Simulation summary

[transition-state theory with Eckart tunneling on ωB97M-V//ωB97X-D3(BJ)] gas-phase reaction between CrO2Cl2 and SiH3 yielding CrO2Cl and SiH3Cl by abstraction (remark: not checked against measurements; overstated, as the saddle lies below the reactants): log₁₀ reaction probability per collision (100 °C, high-pressure limit) = -2.9, log₁₀ reaction probability per collision (200 °C, high-pressure limit) = -3.0, log₁₀ reaction probability per collision (300 °C, high-pressure limit) = -3.1, log₁₀ reaction probability per collision (400 °C, high-pressure limit) = -3.1
[r²SCAN on r²SCAN+rVV10 geometries] bare monoclinic HfO2(001), Cl atom (in ClF; bonded to F, and to O of the surface) of reacted ClF3 (split into ClF (on O) and 2 × F (on Hf)), coverage 0.95 per nm² (remark: the surface is metastable, as it has a lower form; other products may be lower): net Bader charge of the chlorine atom in the ground state = 1.12 e
[DFT (r2SCAN)] baddeleyite (ZrO2), zirconium-site lanthanum paired with zirconium-site silicon (La_Zr–Si_Zr), charge -1, C1 symmetry, atom: the defect's Si, with 4 O as neighbours: largest principal self-force constant with all other atoms frozen = 42.0 eV/Å², on-site force constant along the intermediate principal axis (all other atoms fixed) = 40.3 eV/Å², on-site force constant along the softest direction (all other atoms fixed) = 32.2 eV/Å²
[DLPNO-CCSD(T)/CBS//B3LYP-D4 plus ωB97M-V/SMD solvation] aqueous-phase scission of the silicon–germanium bond in SiH2(GeH3)-GeH3 (a molecular model for SiGe) by the OH⁻ ion, with 1 more explicit water and 1 M etchant, adduct-forming associative path (remark: this method missed its lab check; with so few waters the separated reactants lie too high, so the etchant seems too reactive): relative Gibbs energy of the post-reaction complex (25 °C, separated reactants as zero) = -68.2 kJ mol⁻¹
[DFT (r2SCAN)] lateral Sn diffusion within the coincidence-lattice interface of Cu(111) on Ti-terminated TiN(111), 4:3 coincidence cell, rotation angle 30°, TiN strained by -2.4% and -2.4% (remark: this method missed its lab check; an idealized interface): solute segregation energy from the preferred site in bulk copper (negative for binding) = -0.36 eV
[HSE06 ΔSCF] Si(001)/SiO2/HfO2 stack, O atom (bonded to 2 Si at 1.61 to 1.65 Å with an angle of 148°; 2.2 Å from the defect's centre; 1.1 Å into the amorphous SiO2 from the Si/SiO2 interface at the channel's upper face) at an O vacancy (charge 0; 0.1 Å into the amorphous SiO2 from the Si/SiO2 interface at the channel's upper face) in a stack (remark: atoms' shifts narrowly missed their lab check; one small model of the interface): O 1s BE shift vs. the mean BE inside defect-free a-SiO2 on the channel's top surface = -0.59 eV
[HSE06 ΔSCF on r²SCAN geometries] amorphous multicomponent oxide with In, Ga and Zn cations in a mole ratio of 2:3:1, O atom (of a hydroxyl; neighbours Ga at 1.88 Å (which has 4 O), In at 2.15 Å (6 O); H at 0.988 Å; 0.99 Å from the defect) at interstitial H (charge +1; as a hydroxyl; nearest metals Ga at 2.4 Å, In at 2.5 Å, Ga at 2.5 Å, Ga at 2.8 Å and Ga at 3.0 Å) (remark: a learned potential made the glass; includes a lasting rearrangement of the glass; without the cell's charged background, about 0.2 eV higher per unit of positive charge): O 1s XPS binding energy shift vs. the mean over O atoms in the defect-free film = 1.66 eV
[HSE06 on r²SCAN geometries] amorphous In-Zn oxide (In:Zn = 1:5), O atom (bonded to 1 In and 3 Zn; 3.80 Å from the defect) at an O vacancy (charge 0; the missing O was bonded to 2 In and 2 Zn; nearest metals In at 1.7 Å, Zn at 1.9 Å, Zn at 2.1 Å, In at 2.9 Å and Zn at 3.2 Å) (remark: such values missed their lab check; a learned potential made the glass; it may ionize in a larger cell): ¹⁷O QCC (C_Q) = 2.72 MHz
[transition-state theory on PBEsol with r²SCAN+rVV10's prefactor] single Cr atom adsorbed on monolayer WS2 (remark: the same calculation in r2SCAN+rVV10 missed its lab check on barriers; a closer site of lower spin may have been missed): hop frequency per pathway in the easiest direction at 25 °C = 6.1e+07 s⁻¹, hop frequency per pathway in the easiest direction at 100 °C = 5.7e+08 s⁻¹, hop frequency per pathway in the easiest direction at 250 °C = 7.2e+09 s⁻¹, hop frequency per pathway in the easiest direction at 400 °C = 3e+10 s⁻¹
[r²SCAN+rVV10] originally adsorbate-free Si(111) in the (2×2) adatom/rest-atom reconstruction, with 3.9 Cl nm⁻² added by adsorption, 1.53 nm^2 surface supercell (remark: this method missed its lab check on level shifts): highest occupied energy level in the top half of the slab with respect to vacuum = -5.65 eV, CBM of the slab's upper half vs. vacuum = -4.71 eV
[r²SCAN+rVV10] Ta(NMe2)5 adsorbed on hydroxylated wurtzite ZnO(10-10), with 3.0 terminal OH, 3.0 bridging OH and 3.0 H2O per nm², molecularly adsorbed at 0.75 per nm² (remark: the gap nearly closes, so it's sensitive to the cell and method; at best metastable, as a reacted form is lower in r2SCAN+rVV10): min. d(Ta–O), adsorbate Ta to surface O = 2.38 Å, shortest O-H···N hydrogen bond length, from surface H to acceptor N = 1.76 Å, largest change in Ta-N bond length on adsorption = 0.097 Å, largest change in C-N bond length on adsorption = 0.013 Å
[HSE06 on r²SCAN geometries] amorphous form of InGaZnO4, O atom (bonded to 2 In and 1 Ga; 3.53 Å from the defect) at an O vacancy holding two H (charge 0; as one H on metal and a hydroxyl; the missing O was bonded to 3 In; nearest metals In at 2.0 Å, In at 2.2 Å, In at 2.3 Å, Zn at 3.0 Å and In at 3.2 Å) (remark: such values missed their lab check; a learned potential made the glass; includes a lasting rearrangement of the glass): ¹⁷O QCC (C_Q) = 5.76 MHz
[HISS] C in #227, technetium at a substitutional site (Tc_C), M_tot = 2 μ_B at q = +1, M_tot = 1 μ_B at q = 0: configuration-coordinate difference ΔQ between the q = +1 and q = 0 equilibrium geometries = 0.18 amu^½ Å, maximum displacement of any atom between the q = +1 and q = 0 geometries = 0.01 Å
[RPBE on r²SCAN geometries] RhSi in #62, Co impurity, chemical-potential range limited by precipitation of the pure elements or by vacancies forming spontaneously, without other compounds as competing phases (remark: the same calculation in r2SCAN missed its lab check): equilibrium Ea for Si-vacancy-assisted diffusion from the ground-state site, Rh-rich = 1.97 eV, equilibrium Ea for Si-vacancy-assisted diffusion from the ground-state site, Si-rich = 6.71 eV
[HSE06 ΔSCF on r²SCAN+rVV10 geometries] hydroxyl-covered (0001) face of alpha-Al2O3 bearing 15.3 bridged OH groups per square nanometre, C atom (in C4FeO4; bonded to O and Fe; C-O 1.15 Å, C-Fe 1.75 Å; one of 2 alike) of the adsorbed product of the step Fe(CO)5 → Fe(CO)4* + CO, surface concentration Γ = 0.73 nm⁻² (remark: its lab check passed, but had no case like this; the product may have lower forms; less sure, as electrons probably drifted into a level that the hole pulls down): binding energy Eb of the carbon 1s level with respect to the vacuum level of the surface without adsorbates (calibrated to one measured line) = 291.61 eV
[r²SCAN ΔSCF on HSE06 geometries] SiO2 on Si0.75Ge0.25(001) pseudomorphic to Si, Si atom (bonded to 2 Si at 2.31 to 2.34 Å and 1 Ge at 2.44 Å; 0.0 Å from the defect's centre; 0.7 Å into the Si0.75Ge0.25 from the interface) at a Si dangling bond (backed by two Si and one Ge, a centre of the Pb family) (charge -1; 0.7 Å into the Si0.75Ge0.25 from the interface) in a stack (remark: atoms' shifts narrowly missed their lab check; one small model of the interface; the alloy is an ordered stand-in; the frozen core made Si's shifts 12% too large in test molecules): Si 2p binding energy minus its average over interior sites of the Si0.75Ge0.25 without the defect = -1.42 eV
[HISS] oxygen vacancy near the interface between amorphous Al2O3 and ZnO(11-20), 0.5 Å deep in a-Al2O3, measured from interface 1 (remark: one site in one model; shallow levels aren't counted; a lower structure may be missing): lowest-energy charge state over the entire ZnO bandgap = 2 e
[LAK ΔSCF on r²SCAN geometries] amorphous In-Ga-O with In:Ga = 1:2, Ga atom (neighbours O at 1.81, 1.84, 1.85 and 1.89 Å; nearest metal Ga at 2.91 Å), sample 4, generated by quenching, no defect introduced (remark: not checked against measurements; a learned potential made the glass): Ga 2p XPS binding energy shift vs. the mean over Ga atoms in the defect-free film = -0.26 eV
[hybrid DFT (HSE06)] α-quartz GeO2 in P3121, Ru on Ge's site, with the pure elements as reservoirs (remark: not converged with the cell's size; a hybrid suits this metal reservoir poorly; not checked against measurements): ΔEf(q = +3) with the Fermi energy at the VBM = 0.02 eV
[transition-state theory with Eckart tunneling on CCSD(T)//ωB97X-D3(BJ)] protonolysis reaction Ru(NH2)Cl3(g) + NH3(g) → Ru(NH2)2Cl2(g) + HCl(g) (remark: the same calculation in ωB97M-V missed its lab check on rates; the pair may be trapped as a complex; its basis overbinds saddles with such heavy atoms, so the barrier is probably too low): log10 k_HPL at 100 °C (k in cm³/molecule/s) = -15.0, log10 k_HPL at 200 °C (k in cm³/molecule/s) = -14.7, log10 k_HPL at 300 °C (k in cm³/molecule/s) = -14.5, log10 k_HPL at 400 °C (k in cm³/molecule/s) = -14.3
[hybrid DFT (HSE06)] zinc-blende GaP in F-43m, Mg on Ga's site next to Zn on Ga's site, charge -1, spin 1/2, about Cs symmetry, nucleus: P with 3 Ga at 2.33 to 2.35 Å and 1 Mg at 2.48 Å, 4.05 Å from the atom with the most spin (remark: probably depends on the cell's size; the isotropic part lacks core polarization): smallest-magnitude principal value of the ³¹P hyperfine tensor = 4.24 MHz, median-magnitude eigenvalue of A(³¹P) = 5.13 MHz, ³¹P principal hyperfine coupling constant (largest in magnitude) = 69.2 MHz
[ωB97M-V/SMD//B3LYP-D4] first transition state in the aqueous cleavage of the Si-H bond of Si(SiH3)F2-H (a cluster model of silicon) by water (helped by H3PO4), 3 further explicit waters, etchant at 1 mol/L, associative path; at this point: Si-O forms and H transfer: WBI of the Si–H bond to the leaving group = 0.87, central Si atomic charge (IAO) = 1.30 e, net atomic charge of the leaving H from IAO population analysis = -0.20 e, Wiberg bond index of the forming Si–O bond = 0.43
[DFT (r2SCAN)] Si on C's site near the interface of SiO2 on 4H-SiC(1-100), 2.1 Å into the 4H-SiC from interface 2, at a site bonded to 4 Si (remark: one site in one model; one charge is only metastable; includes a wider rearrangement of the stack; its rebonding leaves an atom further out short of a bond; not converged with the cell's size; its depth differs with its charge; the same calculation in HSE06 missed its lab check): (+4/+3) charge transition level above the VBM of 4H-SiC = -0.09 eV, (+4/+2) charge transition level above the VBM of 4H-SiC = -0.26 eV
[DD-r²SCAN] zinc-blende InP in F-43m, Mn on In's site, net spin 4 μB at charge 0 and 5 μB at charge -1 (remark: depends on the cell's size): acceptor ionization energy (0/1−) = 0.25 eV, charge-state transition level (0/1−) under the CBM = 1.23 eV; vs measured: InP (F-43m): defect level above the valence band = 230 meV (for Mn, acceptor), defect level above the valence band = 0.21 eV (for Mn, acceptor, substitutional, temperature-dependent resistivity)
[r²SCAN+rVV10//rev-vdW-DF2] Al(N(CH3)2)2(acac) adsorbed on Al/Cu-terminated η2-CuAl(001) (axes b < c < a), acac: acetylacetonate (remark: the same calculation in rev-vdW-DF2 missed its lab check on binding energies): harmonic-oscillator adsorption free energy at 10 Pa, 200 °C = -1.64 eV, harmonic-oscillator adsorption free energy at 10 Pa, 300 °C = -1.28 eV, harmonic-oscillator adsorption free energy at 10 Pa, 400 °C = -0.92 eV
[r²SCAN ΔSCF on r²SCAN+rVV10 geometries] uncovered (0001) face of cobalt, surface Co atom (bonded to 9 Co, and to N of the adsorbate; 0.2 Å above the adsorbate-free surface's top heavy atom; one of 2 alike) beside intact adsorbed benzotriazole, surface concentration Γ = 1.19 nm⁻² (remark: its lab check passed, but had no case like this; its calibration, in a metal, may not carry over; about the mean of a spin-split line): BE(Co 2p3/2) relative to the Fermi edge with single-line experimental calibration = 778.34 eV
[RPBE//rev-vdW-DF2] CNH2* → NH2* + C* on Co/Si-terminated CoSi2(110): energy barrier for the surface reaction from the adsorbed initial state = 1.58 eV
[RPBE//r²SCAN+rVV10] fluorinated anatase TiO2(101), with 10.3 F per nm², reaction Ti(HCOO)2* + F* + HCOOH(g) → Ti(HCOO)3* + HF(g) at a top Ti atom (originally bonded to 4 O and 2 F), 1.16 nm² cell (remark: not checked against measurements): reaction energy for uptake of the ligand = 0.78 eV
[r²SCAN+rVV10//rev-vdW-DF2] reaction Mo((CH3)3CN)2Cl2(g) + chd(g) → Mo(s) + C6H6(g) + 2 CH3C(CH2)CH3(g) + H2(g) + N2(g) + 2 HCl(g), chd: 1,3-cyclohexadiene (remark: this method missed its lab check, putting depositions too far uphill): electronic energy change of the reaction, ΔE = 3.04 eV, ΔG at 200 °C with each gas at 1 bar = -0.96 eV, ΔG at 300 °C with each gas at 1 bar = -1.66 eV, ΔG at 400 °C with each gas at 1 bar = -2.37 eV
[PW6B95-D3(BJ)//ωB97X-D3(BJ)] the gas-phase protolysis WHCp2Cl + HCl → WCp2Cl2 + H2 (remark: the same calculation in ωB97M-V missed its lab check on activation energies): singlet TS enthalpy relative to isolated reactants (T = 298 K) = 126.7 kJ mol⁻¹
[ωB97M-V/SMD//B3LYP-D4 with no outer waters] the aqueous conversion of [Y(C3H3O4)(H2O)7]²⁺ (square antiprismatic, singlet, ligand bound by 1 carboxyl O, protonated at carboxyl O) to [Y(C3H3O4)(H2O)6]²⁺ (capped octahedral, singlet, ligand bound by 1 carboxyl O, protonated at carboxyl O), balanced by liquid water; ligand, in any protonation state: malonate (remark: not checked against measurements): standard Gibbs free energy change at 25 °C = 12.1 kJ mol⁻¹
[transition-state theory on rev-vdW-DF2//r²SCAN+rVV10] α-cristobalite SiO2 (101) slab, NH2 coverage 4.9 nm⁻², etch step (*O)3Si(NH2) + HF(g) + HF(g) → (*O)3SiF + HF(g) + NH3(g) (HF replacing NH2, with a second HF as the proton's relay), supercell cross-section 1.63 nm² (remark: r2SCAN+rVV10 missed its lab check on barriers; the products lie above the transition state; the surface is metastable, as it has a lower form): log10 of the rate constant in s⁻¹ for reaction from the adsorbed state at 25 °C = -0.6, log10 of the rate constant in s⁻¹ for reaction from the adsorbed state at 250 °C = 5.4, log10 of the rate constant in s⁻¹ for reaction from the adsorbed state at 600 °C = 8.6